transition-state theory with Eckart tunneling on CCSD(T)//ωB97X-D3(BJ) run on CrO2Cl2 + SiH4 → CrO2(SiH3)Cl + HCl (silylation, gas phase) (remark: not checked against measurements; a large T1 diagnostic; a lower saddle may exist; its basis overbinds saddles with such heavy atoms, so the barrier is probably too low) finished: log10(k∞/cm³ molecule⁻¹ s⁻¹) at 100 °C = -32.3, log10(k∞/cm³ molecule⁻¹ s⁻¹) at 200 °C = -28.2, log10(k∞/cm³ molecule⁻¹ s⁻¹) at 300 °C = -25.5, log10(k∞/cm³ molecule⁻¹ s⁻¹) at 400 °C = -23.6
LAK on r2SCAN geometries run on amorphous InGaZnO4, O atom (bonded to 1 In, 1 Ga and 1 Zn; 2.27 Å from the defect) at interstitial H (charge +1; as a hydroxyl; nearest metals Zn at 2.2 Å, Ga at 2.3 Å, In at 2.4 Å, In at 2.6 Å and Zn at 2.7 Å) (remark: such values missed their lab check; a learned potential made the glass) finished: C_Q(¹⁷O) = 4.21 MHz
HISS + one-dimensional multiphonon theory with HSE06 coupling run on zinc-blende Si0.5Ge0.5 (No. 216), Ge self-interstitial (Ge(i)), an ordered alloy, net spin 1 μB at charge +1 and 0 μB at charge 0, in a metastable form at charge +1 (remark: one charge is never the lowest (negative U); the same atoms are lower as another defect; one vibration describes it poorly; from an extrapolated curve; other routes probably dominate; such values missed their lab check badly, and real capture can be far faster) finished: σn(T = 300 K) for direct multiphonon capture of an electron at a defect of charge +1 = 5.9e-22 cm²
r2SCAN ΔSCF run on amorphous mixed oxide of indium, gallium and zinc in the atomic proportions 1:4:1, Zn atom (neighbours O at 1.91, 1.99 and 2.03 Å; H at 1.72 Å; nearest metal Ga at 3.12 Å; 1.72 Å from the defect) at an O vacancy holding one H (charge +1; as H on metal; the missing O was bonded to 1 In and 2 Ga; nearest metals Zn at 2.0 Å, In at 2.3 Å, Ga at 2.7 Å, Ga at 3.1 Å and Ga at 3.4 Å) (remark: not checked against measurements; a learned potential made the glass; includes a lasting rearrangement of the glass; without the cell's charged background, about 0.2 eV higher per unit of positive charge) finished: Zn 2p binding energy relative to the average for zinc in the defect-free film = 0.17 eV
r2SCAN+rVV10 run on otherwise H-covered Si(001) with a (2×1) reconstruction, reaction GeCl2(g) → GeCl2* (addition to dangling bonds; the Ge atom bridges the two sites) at the two atoms of one dimer (bare Si and bare Si), 2.36 nm² cell finished: smaller of the two new germanium–silicon bond lengths in the product structure = 2.39 angstrom, interatomic distance of the longer of the two new Ge-Si bonds after the reaction = 2.39 angstrom
r2SCAN+rVV10 on r2SCAN geometries run on amorphous La2Si2O7 with one added Na atom, charge +1, Fermi level at mid-gap, mean over cells' lowest sites (remark: not checked against measurements; a learned potential made the glass) finished: heat of solution relative to bulk Na = -2.03 eV, incorporation energy relative to an isolated Na atom = -3.17 eV
HSE run on interstitial H near the orthorhombic Hf0.5Zr0.5O2(100)/amorphous SiO2 interface, 2.7 Å into the amorphous SiO2 from interface 2, bonded to 1 O at charge +1, bonded to 1 Si + 1 Zr at charge -1 (remark: one site in one model) finished: total spin magnetic moment (q = +1) = 0.00 μ_B, d(H–O), shortest bond of the H atom, q = +1 = 0.964 angstrom, IAO charge on the hydrogen atom (q = +1) = 0.41 e
RPBE//r2SCAN+rVV10 run on a rearranged form of α-cristobalite SiO2(101) with NH2, after replacing 0.6 NH2 per nm² by Cl, 1.63 nm² cell (remark: the surface is metastable, as it has a lower form) finished: shift of the vacuum level from the unmodified surface, relative to the potential deep in the slab = 0.27 eV
RPBE ΔSCF on r2SCAN+rVV10 geometries run on bare RuAl(110) surface, S atom (in C2H5S; bonded to C, and to 2 Ru of the surface) of reacted EtSH (split into C2H5S (on Ru) and H (on Ru)), coverage 1.00 per nm² (remark: not checked against measurements; other products may be lower) finished: core-level S 2p3/2 binding-energy shift (relative to S bonded to H and C in gaseous EtSH, after adding the adsorbate-free surface's work function) = -2.29 eV
ωB97X-D3(BJ) run on gaseous CoO⁺, quintet, cation of: cobalt monoxide finished: cobalt–oxygen distance = 1.627 angstrom
r2SCAN+rVV10 run on freestanding (100)-oriented cubic fluorite CeO2 (Fm-3m) film 6 cation layers thick, with 1 H2O taken up on each face per 29 Å² cell (remark: not checked against measurements; sensitive to the arrangement of H; the k-mesh can miss a band edge) finished: E_vac − E_VBM averaged over both surfaces = 6.61 eV, electron affinity averaged over both surfaces = 4.48 eV, calculated bandgap (counting any surface states) = 2.13 eV
RPBE//r2SCAN+rVV10 run on bare Pt(111) slab, reaction MoCp2H2 → MoH(C5H5)2* + H* (MoCp2H2 = bis(cyclopentadienyl)dihydridomolybdenum), 1.07 nm² cell (remark: r2SCAN+rVV10 missed its lab check on barriers; its electronic state is in doubt) finished: apparent activation energy relative to the separated reactants = -0.02 eV
one-shot HSE06 on r2SCAN+rVV10 orbitals and geometries run on a free-standing (010) film of 8 cation layers cut from polar orthorhombic (Pca21) HfO2, polar axis c, in-plane lattice relaxed, with areas as cut, bare (remark: not checked against measurements; the k-mesh can miss a band edge) finished: E_vac − E_CBM(bulk) averaged over both faces = 2.36 eV
r2SCAN on r2SCAN+rVV10 geometries run on amorphous SiOCN with 11 at.% H (Si40O40N18C10H14 model), reaction Si-N + NH3 → Si-NH2 + H-N of one molecule with one Si-N bond, at one 1.77 Å bond picked as typical, with the attacked Si bonded to 1 O, 2 N and 1 C, and the leaving N to 3 Si at angles of 107° and 122° to the bond (remark: the same calculation in r2SCAN+rVV10 missed its lab check on reaction energies; the glass is a bond-switching model; other bonds change too) finished: E(product) − E(empty glass) − E(free molecule) = 1.69 eV
TASK run on O_i near the a-Al2O3/a-InGaZn4O7 interface, 0.3 Å into the amorphous Al2O3 from interface 2, bonded to 1 Al + 1 O at charge 0, bonded to 2 Al + 1 Ga at charge -2 (remark: one site in one model; shallow levels aren't counted) finished: thermodynamically stable charge state with EF at the valence band maximum of amorphous InGaZn4O7 = 0.00 e, stable charge state at the CBM of amorphous InGaZn4O7 = -2 e
HSE run on an O vacancy near the interface of amorphous SiO2 on amorphous InGaZnO4, 1.2 Å into the amorphous InGaZnO4 from interface 2, at a site bonded to 3 In (remark: one site in one model; this method missed its lab check) finished: isotropic 115In hyperfine splitting constant of the atom bearing the most spin density, in the +1 charge state = 6804.7 MHz